Simulation summary

Li₃Zn₂In₃Se₄S₄ (No. 11) was studied in r2SCAN+rVV10, where its net magnetic moment μ equals 0.0 μB per atom.
Within r2SCAN+rVV10, HoGeTe₃ (No. 148) is found to have a volume of 33 Å^3/atom.
The (210) surface of Hf2SiN4 (Fd-3m) was studied in r²SCAN, where its specific surface energy equals 1.5 J/m2.
Within r2SCANh, Hf5Zr15O37S (P1) is found to have a ΔHf of -3.6 eV atom⁻¹.
Within r²SCAN, VNi₁₂CuZn₂ (001) (No. 123) is found to have a specific surface energy of 2.3 J/m2.
Within r²SCAN, InGaTeO₆ (No. 150) is found to have a bulk modulus of 191 GPa.
Within r²SCAN, the (100) surface of Ag3As2O7 (Pnma) (remark: perhaps lowered by a distortion) is found to have a specific surface energy of 0.4 J/m2.
Within r²SCAN, VNiPd (No. 59) is found to have a volume of 13 Å^3/atom.
NbXeF7 (P21/c) was studied in DD-RSH-CAM with spin-orbit coupling, where its computed lowest direct band-to-band transition energy minus band gap in DD-RSH-CAM equals 0.00 eV.
Within r²SCAN, Ag₂Te₃O₈ (No. 19) is found to have a computed energy band gap of 2.0 eV.
Within r²SCAN, Ta₄Nb₄NiBeSi₂ (No. 125) is found to have a volume of 16 Å^3/atom.
Sc₂TaRe₃ (011̄2) (No. 166) was studied in r²SCAN, where its electron work function equals 3.8 eV.
La₂AgPO₂ (No. 156) was studied in r²SCAN, where its bulk modulus equals 93 GPa.
Within r2SCAN+rVV10, RbYHf₂O₆ (No. 162) is found to have a ΔHf of -3.4 eV atom⁻¹.
Within r²SCAN, ScHf₅N₈ (No. 12) is found to have a ΔHf of -1.7 eV atom⁻¹.
A (101)-oriented surface of Mg₃(SO₄)₂(SeO₄) (No. 63) was studied in r²SCAN, where its specific surface energy equals 0.8 J/m2.
KPb₂BiSe₄ (No. 12) was studied in HSE06 with spin-orbit coupling, where its HSE06 direct–fundamental gap difference including SOC equals 0.14 eV and its SOC-induced band gap narrowing (HSE06) equals 0.60 eV.
Ca6Zn2As2Se5 (R-3m) (compare: mixture) was studied in LDA against the same mixture relaxed again, where its formation energy with respect to competing phases (LDA) equals 0.0 meV per atom.
Ni₁₁Fe₂O₁₄ (No. 2) was studied in HSE, where its maximum local magnetic moment equals 3.96 μB and its magnetic energy difference ΔE = E_other − EFM (lowest-energy other order) equals -95 meV per magnetic atom.
Cu₄In₃Ga₅ (No. 127) was studied in GGA-PBEsol, where its ΔHf equals 0.1 eV atom⁻¹.
Within HSE, Y₇Cu₁₆O₂₉(BO₃) (No. 1) is found to have a computed energy band gap of 1.8 eV.
Experimentally, Tl2S (R-3) has a cohesive energy of 2.52 eV per atom (heats of formation). Experimentally, Tl2S (carlinite, R-3) has a density of 8.39 g/cm³ (single crystal). Within r2SCAN+rVV10, dithallium sulfide (No. 227) is found to have a density of 8.14 g/cm^3, an E_compound − E_competing phases of 13 meV per atom and an atomisation energy per atom of 3.00 eV atom⁻¹.
Ga₅Al₃GeO₁₄ (No. 8) was studied in HSE, where its bulk modulus calculated with the HSE06 hybrid functional equals 187 GPa, its modulus of rigidity from HSE06 equals 94 GPa and its modulus of elasticity (HSE06) equals 242 GPa.
Within r²SCAN, MgCdHf2N4 (P2/c) is found to have a shear modulus of 123 GPa and a Young's modulus E of 305 GPa.